DFT results

Q: What does DFT-PBEsol give for the Pb impurity on the (100) surface of Cu (space group Fm-3m) (unreconstructed, with the step along [011], on the vicinal (9 -1 1) surface with terraces 11.4 Å wide, one Pb per 7.6 Å of step, with Pb in place of a top-layer Cu atom at the step's foot)?
A: The height above the unrelaxed step edge is -0.56 Å, the offset from the unrelaxed step edge towards the lower terrace is 1.92 Å and the shortest Pb-Cu distance is 2.50 Å.

Task: estimate the DFT-PBEsol result for the C adatom on the (0001) surface of Ru (space group P6_3/mmc) (unreconstructed, with the B step (close-packed, with a triangular microfacet), on the vicinal (01-19) surface with terraces 10.5 Å wide on average, between A and B steps in turn, one C per 8.1 Å of step, with C at the step, in an fcc hollow, bonded to 2 Ru of the step's edge and 1 Ru of the terrace).
Answer: height above the unrelaxed step edge 1.03 Å, offset from the unrelaxed step edge towards the lower terrace -0.63 Å and shortest C-Ru distance 1.89 Å